In on Zn's site next to a vacancy of Zn in wurtzite ZnO in P63mc (charge +1, spin 1, about Cs symmetry, nucleus: Zn with 4 O at 1.94 to 2.00 Å, 2.0 Å from the atom with the most spin, mean of 2 alike, the lower in isotropic coupling's size of 2 such) was studied in DD-PBE0 on HSE06 geometries (remark: the isotropic part lacks core polarization), where its isotropic ⁶⁷Zn hyperfine coupling a equals -9.38 MHz and its axial ⁶⁷Zn hyperfine coupling b (A∥ = a + 2b) equals -0.91 MHz.

aqueous germanium–germanium bond oxidation in the Ge(GeH₃)F₂–GeH₃ cluster model of Ge with peracetic acid as the oxidant (with 3 extra water molecules treated explicitly, 1 mol L⁻¹ etchant, oxidation via a multistep mechanism) was studied in LC-ωPBE-D3(BJ)/SMD//B3LYP-D4 (remark: this method missed its lab check), where its Gibbs energy of the reactant complex relative to the separated reactants (25 °C) equals 24.1 kJ/mol, its Gibbs energy of the intermediate relative to the separated reactants (adduct, 25 °C) equals 44.1 kJ/mol, its Gibbs energy of the second transition state relative to the separated reactants (Ge-O forms, Ge-Ge breaks and O-O breaks, 25 °C) equals 131.9 kJ/mol and its Gibbs energy of the product complex relative to the separated reactants (25 °C) equals -358.8 kJ/mol.

Si on Al's site in Al7BN8 in Cm (an ordered alloy, on the 4b site with 4 N neighbours at a mean 1.88 Å, with the pure elements as reservoirs) was studied in r²SCAN with HSE06 band edges (remark: a lower state may be missing; not checked against measurements), where its formation energy with Fermi level in mid gap equals 0.05 eV and its most stable charge with Fermi level in mid gap equals 1 e.

Mo(CO)₆ adsorbed on Cl-terminated Ge(100)-(2×1) with one Cl per dimer atom (molecular adsorption, coverage 0.78 nm⁻²) was studied in r²SCAN+rVV10, where its deformation energy of the surface equals 0.15 eV, its deformation energy of the adsorbate equals 0.00 eV, its interaction energy of the deformed adsorbate and surface equals -0.64 eV and its nonlocal dispersion term of the adsorption energy equals -0.49 eV.

A Zn atom (bonded to 4 O; 3.21 Å from the defect) at an O vacancy (charge 0; the missing O was bonded to 1 Ga and 2 Zn; nearest metals Zn at 1.5 Å, Ga at 1.7 Å, Zn at 1.9 Å, Zn at 3.2 Å and Zn at 3.5 Å) in a-InGaZnO₄ (cooling rate 3 K/ps) was studied in r2SCAN (remark: such values missed their lab check; a learned potential made the glass), where its quadrupole coupling C_Q of ⁶⁷Zn equals -29.2 MHz and its field-gradient asymmetry η equals 0.65.

Within PBE0-D3(BJ)//ωB97X-D3(BJ), the gas-phase dissociative ionization e⁻ + BMe(NH3) → B(NH3) + CH3⁺ + 2 e⁻ (remark: not checked against measurements) is found to have a thermochemical threshold energy at 0 K of 13.66 eV.

An In atom (neighbours O at 2.06, 2.16, 2.18 and 2.29 Å; nearest metal Zn at 3.00 Å; 2.11 Å from the defect) with the most spin in its sphere at an O vacancy (charge +1; the missing O was bonded to 3 In and 1 Zn; nearest metals Zn at 2.0 Å, In at 2.1 Å, In at 2.6 Å, In at 3.1 Å and Zn at 3.6 Å) in amorphous multicomponent oxide with In, Ga and Zn cations in a mole ratio of 4:2:3 was studied in r2SCAN (remark: a learned potential made the glass; it may ionize in a larger cell; this form is never the stable one in HSE06), where its net s spin on the atom (in its PAW sphere) equals 0.083 electrons, its net p spin on the atom (in its PAW sphere) equals 0.042 electrons and its net d spin on the atom (in its PAW sphere) equals 0.008 electrons.

The reaction HfCl4 → HfCl3* + Cl* at a full inhibitor layer of pyridine (bound by pyridine → C5H4N* + ½ H2; 4.6 per nm²) on clean (110) surface of molybdenum (1.54 nm² periodic slab model) was studied in optB88-vdW//r²SCAN+rVV10 (remark: not checked against measurements), where its transition-state energy (relative to the separated reactants) equals 0.81 eV, its activation barrier (from the adsorbed state) equals 1.28 eV and its shift of the transition-state energy by the inhibitor (inhibited less uninhibited surface, each at its best site) equals 3.57 eV.

A Hf atom (bonded to 6 O at 2.05 to 2.10 Å; 2.2 Å from the defect's centre; 4.1 Å into the orthorhombic Hf0.5Zr0.5O2 from the interface) at an O vacancy (charge +2; 5.7 Å into the orthorhombic Hf0.5Zr0.5O2 from the interface) in a stack of o-phase Hf₀.₅Zr₀.₅O₂(100) on an amorphous SiO₂ layer was studied in HSE06 (remark: one small model of the interface; the alloy is an ordered stand-in; atoms move off their sites; the defect has rebonded away from its first site), where its intrinsic-atomic-orbital (IAO) charge of Hf (ground state) equals 1.51 e.

the surface reaction CH₃CHOH_ads → CH₃COH_ads + H_ads on single-crystal Rh(111) was studied in harmonic transition-state theory on rev-vdW-DF2 (remark: this method missed its lab check on barriers), where its log10 of the forward rate constant in s⁻¹ (200 °C) equals 10.2, its log10 of the forward rate constant in s⁻¹ (300 °C) equals 10.6, its log10 of the forward rate constant in s⁻¹ (400 °C) equals 11.0 and its log10 of the backward rate constant in s⁻¹ (300 °C, per site at unit coverages) equals 5.5.

An ordered monolayer of the thiol C10H5F17S (R-SH → RS* + ½ H2, R = 1H,1H,2H,2H-perfluorodecyl) on bare Cu(100) (3.16 molecules per nm², 1 per cell) was studied in r²SCAN+rVV10 on rev-vdW-DF2 geometries (remark: not checked against measurements), where its work function of the uncoated surface equals 4.66 eV.

The reaction Ga(CH3)2* + H* → GaCH3* + CH4(g) (elimination from an adsorbed fragment; the group's CH3 leaves with the other site's H) at two bonded surface atoms (Ga-H and N-Ga(CH3)2) on otherwise clean GaN(101̄0) surface (1.32 nm² simulation cell) was studied in transition-state theory on RPBE//r²SCAN+rVV10 (remark: not checked against measurements), where its log10 of the rate constant of crossing the barrier in s⁻¹ (700 °C) equals 2.9, its log10 of the rate constant of crossing the barrier in s⁻¹ (900 °C) equals 4.7 and its log10 of the rate constant of crossing the barrier in s⁻¹ (1100 °C) equals 6.0.

Al(CH₃)₂Cl(ads) → Al(CH₃)₂(ads) + Cl(ads) on Al-terminated Al₃Ti(110) was studied in harmonic transition-state theory on RPBE//rev-vdW-DF2 (remark: only an estimate, as no saddle converged), where its log10 of the backward rate constant in s⁻¹ (300 °C, per site at unit coverages) equals 11.5 and its log10 of the reaction probability per collision from the gas (300 °C) equals -3.0.

A N interstitial in CuAl₂ (copper dialuminide) in I4/mcm (N absorbed from N₂ gas into its preferred site, coordinated to 4 Al) was studied in RPBE on rescaled r²SCAN geometries (remark: not checked against measurements), where its solution energy (without zero-point energy) equals -0.80 eV and its solution energy (with zero-point energy from r2SCAN) equals -0.77 eV.

A defect pair of a vacancy on the O sublattice and B at the Si position in quartz (silicon dioxide) in P3₂21 (most stable geometry for each charge state) was studied in HSE06 (remark: not checked against measurements), where its relaxation volume (charge +1, Fermi level at the valence band top) equals -12.6 Å³, its relaxation volume (charge +1, Fermi level at the conduction band bottom) equals 4.2 Å³, its slope of the formation energy with tensile biaxial strain in the (001) plane (charge +1, Fermi level at the valence band top) equals 35 meV/%, its slope of the formation energy with tensile strain under uniaxial stress along [100] (charge +1, Fermi level at the valence band top, minimum over orientations) equals -16 meV/% and its slope of the formation energy with tensile strain under uniaxial stress along [100] (charge +1, Fermi level at the valence band top, maximum over orientations) equals 72 meV/%.

a free-standing (110) film of 4 cation layers cut from rutile (P42/mnm) TiO2 (2×1 cell, with 1 × (O replaced by 2 F) on each face per 38 Å² cell) was studied in one-shot HSE06 on r²SCAN+rVV10 orbitals and geometries (remark: not checked against measurements; one-shot gaps come out too wide in this compound; the k-mesh can miss a band edge), where its electron affinity (from the bulk band edge, mean of both faces) equals 4.95 eV.

Within transition-state theory on ωB97M-V//PBE0-D3(BJ), the gas-phase reaction BCl2(OiPr) → BCl2(OH) + propene (remark: not checked against measurements) is found to have a log10 of the high-pressure rate constant in s⁻¹ (200 °C) of -11.5, a log10 of the high-pressure rate constant in s⁻¹ (300 °C) of -7.1 and a log10 of the high-pressure rate constant in s⁻¹ (400 °C) of -4.0.

Within r²SCAN+rVV10, the reaction Si-N + CH3OH → Si-OCH3 + H-N of one molecule with one Si-N bond in a-SiCN:H with 39 at.% H (modeled as Si₃₆N₂₂C₂₈H₅₄) (at one 1.76 Å bond picked as typical, with the attacked Si bonded to 4 N, and the leaving N to 1 H and 2 Si at angles of 112° and 113° to the bond, with the molecule beside it, before it reacts) (remark: the glass is a bond-switching model) is found to have a Bader charge of the attacked Si of 3.08 e, a Bader charge of the leaving N of -2.01 e, a Bader charge of the molecule's O of -1.21 e and a Bader charge of the transferred H of 0.62 e.

Within rev-vdW-DF2//PBE0-D3(BJ), the gas-phase reaction CH3F → CH3 + F (remark: not checked against measurements) is found to have a reaction enthalpy at 298 K of 485.2 kJ/mol.

dissociation of adsorbed cyclo[C(C(CH)(CH₃))CHCHC(CH₃)CHCH] into cyclo[C(C(C)(CH₃))CHCHC(CH₃)CHCH]* and H* on Ru(0001) was studied in rev-vdW-DF2 (remark: not checked against measurements), where its reaction energy (each species adsorbed separately) equals -0.23 eV.

Within PBEsol on r²SCAN geometries, shear displacement of 1/2[11̄0] across the (111) slip plane in AlSb (aluminum antimonide) in F4̄3m (shuffle-type slip plane) (remark: not checked against measurements) is found to have a unstable stacking fault energy (relaxed only along the normal) of 817 mJ/m².

An O atom (bonded to 2 Si at 1.62 to 1.65 Å with an angle of 132°; 3.1 Å from the defect's centre; 1.5 Å into the amorphous SiO2 from the interface) at a Si dangling bond (backed by three Si, a centre of the Pb family) (charge 0; spin moment 1 μB; 0.9 Å into the Si from the interface) in a stack of SiO₂/Si(001) stack (structure 3) was studied in HSE06 ΔSCF (remark: atoms' shifts narrowly missed their lab check; one small model of the interface; the mean of any spin-split line), where its core-level O 1s binding-energy shift (relative to the same atom without the defect) equals -0.01 eV.

Within CCSD(T)//ωB97X-D3(BJ), the gas-phase ion-pair formation e⁻ + Au(PH3) → Au⁻ + PH3⁺ + e⁻ (remark: not checked against measurements) is found to have a thermochemical threshold energy at 0 K of 8.39 eV.

The reaction [C6H5S]* + HfCp(NMe2)3 → NMe2* + [C6H5S]Hf(C5H5)(NMe2)2 (HfCp(NMe2)3 = (cyclopentadienyl)tris(dimethylamido)hafnium) at a full inhibitor layer of benzenethiol (bound by PhSH + OH* → C6H5S* + H2O; 4.2 per nm²), less one molecule per cell, on amorphous HfO2 with 6.7 OH per nm² (1.19 nm² cell) was studied in ωB97M-V//r²SCAN+rVV10 (remark: not checked against measurements; from a constrained structure, not a true saddle; one patch of a glass that a learned potential made), where its transition-state energy (relative to the separated reactants) equals 0.42 eV and its activation barrier (from the adsorbed state) equals 1.52 eV.

a single Al adatom on TiN(111), with a full layer of NH in the places of the next N was studied in rev-vdW-DF2 (remark: the same calculation in r2SCAN+rVV10 missed its lab check on barriers; an idealized termination), where its hopping diffusion barrier in the easiest direction equals 0.684 eV.

Within HISS, As at the N position in beta-silicon nitride (at the N site with 3 Si neighbors (average distance 1.74 Å), spin moment 1 μB in the +1 charge state and 0 μB in the 0 charge state, with the +1 charge state in a metastable structure) (remark: one charge is never the lowest (negative U); such values missed their lab check) is found to have a relaxation energy (charge +1, from the geometry of charge 0) of 1.00 eV, a Huang Rhys factor (charge +1, from the geometry of charge 0) of 20, an effective phonon energy (charge +1, along the +1/0 configuration coordinate) of 43 meV, a relaxation energy (charge 0, from the geometry of charge +1) of 1.61 eV, a Huang Rhys factor (charge 0, from the geometry of charge +1) of 30 and an effective phonon energy (charge 0, along the +1/0 configuration coordinate) of 50 meV.

Within r2SCAN, a Ga atom (neighbours O at 1.82, 1.84, 1.87 and 1.88 Å; nearest metal Ga at 2.91 Å; 4.51 Å from the defect) at an O vacancy (charge +1; the missing O was bonded to 4 Ga; nearest metals Ga at 1.7 Å, Ga at 2.1 Å, Ga at 2.2 Å, Ga at 2.3 Å and Ga at 3.3 Å) in amorphous form of Ga₂O₃ (remark: not checked against measurements; a learned potential made the glass; this method's Ga and In couplings were 30 to 70% too small in two measured radicals; the isotropic part lacks core polarization; this form is never the stable one in HSE06) is found to have an isotropic ⁶⁹Ga hyperfine coupling of 64.9 MHz, a principal ⁶⁹Ga hyperfine value (smallest in size) of 61.6 MHz, a principal ⁶⁹Ga hyperfine value (middle in size) of 61.8 MHz and a principal ⁶⁹Ga hyperfine value (largest in size) of 71.3 MHz.

Within r2SCAN, an O atom (bonded to 3 In; 3.40 Å from the defect) at an O vacancy (charge +2; the missing O was bonded to 2 In, 1 Ga and 1 Zn; nearest metals Zn at 2.0 Å, Ga at 2.4 Å, In at 2.4 Å, In at 2.4 Å and Zn at 3.2 Å) in amorphous In-Ga-Zn oxide (In:Ga:Zn = 2:1:2) (remark: such values missed their lab check; a learned potential made the glass; includes a lasting rearrangement of the glass) is found to have a quadrupole coupling C_Q of ¹⁷O of 4.91 MHz and a field-gradient asymmetry η of 0.47.

The (3 1̄ 1)-oriented surface of RuAl (ruthenium aluminide) in Pm3̄m (unreconstructed, vicinal to Al-ended (100), third lowest-energy edge termination in PBEsol at midway chemical potentials, whose least coordinated atom is Al with 7 neighbours, with 1 fewer Al atom per period than the crystal and its terraces would have) was studied in LDA on rescaled PBEsol geometries (remark: not checked against measurements), where its work function equals 4.5 eV.

Within G0W0 from r²SCAN + r²SCAN relaxation energies, C at the O position in wurtzite beryllia (remark: the host's gap may be too narrow; not converged with the cell's size; not checked against measurements) is found to have a transition level above valence band (-1/-2) of 5.95 eV.

Within scalar-relativistic MP2, the chlorine–calcium neutral-atom pair in isolation (ΔE = E_pair − ΣE_atom, lowest electronic state identified) (remark: not checked against measurements) is found to have an interaction energy (1.8 Å apart) of 0.443 eV and an interaction energy (2 Å apart) of -2.619 eV.

Within r2SCAN, Au at the C position in 4H-silicon carbide (polytype 4H, h site of the C sublattice, defect charge +1) is found to have a displacement of Au from the lattice site of 0.18 Å.